Computed values

At the HSE06 (partly with r²SCAN force constants) + T-matrix and Boltzmann transport level, interstitial Fe in 4H-SiC in P63mc (4H polytype, charge -2, no free-carrier scattering, 1e20 defects/cm³, 300 K, relaxation-time approximation) (remark: the same calculation in r2SCAN missed its lab check on dopants that give free carriers; the defect's scattering is probably a little low; from a small supercell, whose images affect the defect strongly) shows a phonon frequency at 50% thermal conductivity accumulation of 2.6 THz and a Λph at 50% cumulative κph of 1400 nm.